Relaxed structures from a DFT study of these cases:
- bulk wurtzite Al0.86B0.14N; ordered alloy with zigzag chains of the rarer cation, stress-free
- bulk bcc Ta; stress-free
- a shorted capacitor of wurtzite Al0.86B0.14N (0001) between Ta(111) electrodes; 8 cation planes thick, ordered alloy with zigzag chains of the rarer cation, bcc Ta strained to fit the film, single domain

They can include metastable forms, forms that only their symmetry keeps from distorting, and reference structures, such as a clean host or a free molecule. Many lattices were held, and may come from another functional. Learned potentials proposed many of the starting structures, and made any amorphous part.

A periodic stack of film and electrode (48 Al, 8 B, 56 N and 27 Ta atoms), relaxed in r2SCAN+rVV10 with its third lattice vector free:
139
Lattice="8.0151 0 0 -4.021 6.9563 0 2.752 -2.5358 28.6428" pbc="T T T"
B 0.193 0.362 0.356
N 1.734 4.961 1.68
N 0.211 0.045 1.803
N 5.188 0.933 1.835
N -0.601 3.02 1.803
N 4.509 3.952 1.786
N -1.317 6.103 1.845
N 2.188 1.78 1.883
Al 3.966 2.236 2.331
Al 1.155 3.29 2.344
Al 3.447 5.357 2.346
Al 0.503 6.259 2.339
B 1.676 0.308 2.412
Al 6.926 1.306 2.379
Al -1.78 4.342 2.356
N 1.533 0.278 4.058
N 4 2.291 4.229
N 1.198 3.341 4.226
N -1.737 4.266 4.235
N 0.504 6.278 4.227
N 7.034 1.179 4.279
N 3.489 5.505 4.255
B 8.085 0.012 4.74
Al 5.211 0.962 4.771
Al 2.241 1.893 4.751
Al -0.536 2.953 4.784
Al 4.533 3.997 4.782
Al 1.738 5.025 4.797
Al -1.261 5.983 4.767
N 8.223 0.035 6.44
N 5.217 0.971 6.648
N 2.216 1.763 6.666
N -0.57 3.013 6.658
N 4.508 3.946 6.658
N 1.72 4.984 6.667
N -1.322 6.102 6.674
B 1.652 0.306 7.141
Al 6.984 1.282 7.167
Al 3.977 2.242 7.191
Al 1.181 3.271 7.199
Al -1.769 4.33 7.2
Al 3.478 5.396 7.18
Al 0.494 6.304 7.196
N 1.511 0.279 8.856
N 4.513 -0.659 9.063
N 7.036 1.168 9.083
N 3.997 2.282 9.07
N 1.209 3.325 9.069
N -1.73 4.264 9.075
N 3.494 5.511 9.091
B 8.082 0.01 9.551
Al 5.216 0.962 9.612
Al 2.239 1.88 9.594
Al -0.527 2.943 9.607
Al 4.533 3.993 9.607
Al 1.726 5.029 9.612
Al -1.268 5.993 9.592
N 8.225 0.036 11.267
N 2.714 -0.842 11.503
N 5.222 0.965 11.484
N 2.221 1.764 11.508
N -0.56 3.012 11.479
N 4.507 3.938 11.481
N 1.704 4.991 11.489
B 1.674 0.307 11.935
Al 6.973 1.3 11.977
Al 3.992 2.233 12.05
Al -1.764 4.332 12.016
Al 3.458 5.371 11.974
Al 4.531 -0.646 12.095
Al 1.184 3.286 12.057
N 1.489 0.265 13.666
N 7.049 1.144 13.925
N 4.015 2.268 13.918
N 1.222 3.355 13.932
N -1.722 4.25 13.862
N 3.484 5.537 13.918
N 4.527 -0.645 13.984
B 8.029 -0.005 13.977
Al 2.245 1.893 14.433
Al 2.748 -1.016 14.459
Al -0.526 2.963 14.488
Al 4.564 3.992 14.469
Al 5.209 0.979 14.619
Al 1.718 5.034 14.628
N 2.663 -0.893 16.34
N 2.194 1.701 16.313
N -0.625 3.025 16.31
N 4.509 3.927 16.281
N 5.215 1.011 16.53
N 1.658 4.971 16.544
B 1.73 0.265 16.585
N 8.312 -0.012 16.795
Al 4.386 -0.598 17.11
Al 7.042 1.357 17.054
Al 3.851 2.364 17.091
Al 1.07 3.098 17.077
Al 3.487 5.221 17.092
Al 6.185 4.262 17.225
Ta 8.729 -0.164 19.022
Ta 1.498 4.778 19.028
Ta 5.329 1.439 19.066
Ta 4.008 4.101 19.698
Ta -0.116 2.295 19.76
Ta 3.62 -0.377 19.894
Ta 2.468 2.016 20.721
Ta 6.547 -0.308 20.761
Ta -1.535 4.326 20.781
Ta 1.201 -0.285 21.799
Ta 5.154 2.015 21.79
Ta 1.143 4.315 21.797
Ta 7.836 2.054 22.745
Ta 3.862 4.314 22.681
Ta 3.803 -0.31 22.756
Ta 6.513 -0.314 23.479
Ta 2.48 2.023 23.59
Ta 6.476 4.332 23.713
Ta 9.204 -0.311 24.719
Ta 5.142 2.021 24.675
Ta 1.15 4.33 24.718
Ta 3.797 4.287 25.613
Ta 3.884 -0.218 25.713
Ta 7.875 2.041 25.772
Ta 6.628 -0.342 26.126
Ta 2.523 2.004 26.302
Ta 6.467 4.401 26.539
N 6.252 2.61 27.632
N 3.812 0.704 27.874
N 0.997 1.735 27.944
N 3.232 3.653 27.874
N 4.129 -2.222 28.152
N 6.726 -0.358 28.179
Al 4.539 2.379 28.347
N 9.806 -1.496 28.379
Al 2.118 0.336 28.548
Al 7.291 1.392 28.539
Al 1.433 3.478 28.54
Al 7.959 -1.708 28.564
Al 4.931 -0.619 28.597
